{"formula": "the gas-phase ion-pair formation e⁻ + TaCl2 → TaCl⁺ + Cl⁻ + e⁻", "xc": "r²SCAN-D4//ωB97X-D3(BJ)", "remark": "not checked against measurements; a ground state's spin is unsure", "reaction threshold energy from thermochemistry at 0 K [eV]": 9.04}
{"formula": "bare, distorted (100) surface of cubic TaN", "case": "C atom (bonded to 3 H and C) of intact adsorbed EtOH, coverage 0.65 per nm²", "xc": "r²SCAN ΔSCF on r²SCAN+rVV10 geometries", "remark": "not checked against measurements; the thin slab distorts; the surface is metastable, as it has a lower form; the slab is probably too thin, so it may be 0.4 eV off", "initial-state part of the C 1s shift (relative to C bonded to 3 H and C in gaseous EtOH, after adding the adsorbate-free surface's work function) [eV]": 1.02}